First-principles data

RPBE on r2SCAN geometries run on ruthenium metal (Ru) in Fm-3m, slip by 1/6[11-2] on the (111) plane, under 3% compressive strain along the plane's normal, counting the work against that constant stress (remark: not checked against measurements) finished: unstable stacking fault energy (relaxed only along the normal) = 584 mJ/m², fault energy after the whole slip (relaxed only along the normal) = -753 mJ/m²
HSE06 on r2SCAN geometries run on zinc(II) selenide (ZnSe) in F-43m, slip by 1/2[1-10] on the (111) plane, in the glide set (remark: not checked against measurements) finished: unstable stacking fault energy (relaxed only along the normal) = 2488 mJ/m²
HSE06 on r2SCAN geometries run on silicon (Si) in Fd-3m, slip by 1/2[1-10] on the (111) plane, in the glide set (remark: not checked against measurements; the cell has little or no gap) finished: unstable stacking fault energy (relaxed only along the normal) = 4871 mJ/m²